Computed values

DFT-PBEsol gives RuCo2Al in Fm-3m an elastic stiffness constant C12 of 189.8 GPa, an elastic stiffness constant C44 of 141.9 GPa, a largest local spin magnetic moment μ_spin of 1.491 Bohr magnetons, a polycrystalline Poisson's ratio ν (Hill average) of 0.325, a polycrystalline P-wave velocity of 6.250 km/s and a transverse elastic wave velocity in the polycrystal of 3.184 km/s.
vdW-DF2 predicts that the (11-20) surface of Ti3NiS6 in R-3 (5.8 Å film) (remark: doubtful: it includes the strain energy of another functional's geometry) has a surface energy per unit area of 0.48 J/m^2.